{"compound": "clean (0001) surface of cobalt", "system": "surface Co atom (bonded to 9 Co, and to C of the adsorbate; level with the adsorbate-free surface's top heavy atom) beside intact adsorbed PhSH, coverage 1.19 per nm²", "method": "RPBE ΔSCF on r2SCAN+rVV10 geometries", "remark": "its lab check passed, but had no case like this; at best metastable, as a reacted form is lower; about the mean of a spin-split line", "XPS chemical shift of Co 2p3/2 from the substrate component [eV]": -0.14}